Computed values

Compound, Space group, System, lab value, Functional, Remark, Work function [eV]
AlCu (010), P2_1/m, 5.4 Å film, -, PBEsol, -, 4.16
TaZrN (100), P4/nmm, 4.6 Å film, -, PBEsol, -, 4.07
NbW2, I4/mmm, "(100) surface, 4.8 Å film", -, PBEsol, -, 3.86
orthorhombic NiGe, Pnma, "(100) surface, 8.0 Å film", -, PBEsol, -, 4.71
CaCO (100), I4mm, 5.4 Å film, -, PBE, -, 2.59
TiSi, -, "(100) film, about 10 Å thick, with C for the outermost Si", -, vdW-DF2, -, 2.81
W2Se3S, -, "As substituting for S in a sheet, 16.7% As", -, PBEsol, doubtful, 5.17
YVAl6, I4mm, "(100) surface, 4.0 Å film", -, LDA, -, 3.97
ThNiIn (10-10), P-62m, 18.8 Å film, -, r²SCAN+rVV10, -, 3.17
HgLi3 (110), Fm-3m, 9.2 Å film, -, PBE, -, 3.29
rock-salt ZrC, Fm-3m, "(110) surface, 6.7 Å film", ZrC (Fm-3m): work function = 3.8 eV, PBE, -, 3.03
HfZr5Au2Ag (100), Fmm2, 4.6 Å film, -, r2SCAN, -, 3.75
Pd, -, "thin (10-10)-oriented layer, about 14 Å thick, with Ru for the outermost Pd", -, PBE, -, 4.84
fluorite-type CoSi2 (111), Fm-3m, 9.3 Å film, CoSi2 (Fm-3m): work function = 4.4 eV, rVV10, -, 5.27
YGa2, -, "thin (11-20)-oriented layer, about 8 Å thick", -, optB88-vdW, -, 4.51
Sn2GeTe6, -, isolated sheet, -, r²SCAN+D3(BJ), -, 5.24
ReWS4, Pm, "sheet, 2 layers", -, MS2, -, 4.37
HfTiGe2Si2 (110), F222, 6.5 Å film, -, PBEsol, -, 4.64
NbWS4, Pm, "isolated sheet, 2 layers", -, LDA, -, 6.19
TiVSi4 (110), F222, 8.1 Å film, -, WC, -, 3.99
ZrSnSe4, P2/m, "sheet, 3 layers", -, PBE+D3(BJ), -, 5.83
SiC (100), Ama2, 5.7 Å film, SiC (phase not stated): work function = 3.5 eV (thermionic emission), optB86b-vdW, -, 4.73
MgCdZn2O4 (010), Amm2, 3.9 Å film, -, PBE+D3, -, 5.62
CoFe, R-3m, "(11-20) surface, 5.0 Å film", -, PBEsol, -, 4.28
ScAlN2, R-3m, "(10-10) surface, 5.2 Å film", -, LDA, -, 4.28
Fe2Ni, I4/mmm, "(110) surface, 6.9 Å film", -, PBEsol, -, 4.57
Pt2GeSi, Pmc21, "(010) surface, 6.1 Å film", -, PBE, -, 4.72
rocksalt YSb (001), Fm-3m, 9.2 Å film, -, r²SCAN+rVV10, doubtful, 3.84
NiAl2 (100), C2/m, 12.6 Å film, -, PBEsol, -, 4.46
Zr2PtZn (110), P4mm, 9.5 Å film, -, PBE, -, 4.07
C14 TaCo2 (10-10), P6_3/mmc, 4.1 Å film, -, r2SCAN, -, 4.10
ordered Hf0.5Ti0.5Si (010), Pmc2_1, 15.4 Å film, -, LDA, -, 3.87